Simulation summary

Nb<sub>4</sub>SrNa<sub>3</sub>O<sub>12</sub> [Im-3, No. 204] by linear response in LDA → highest Stoner factor 0.38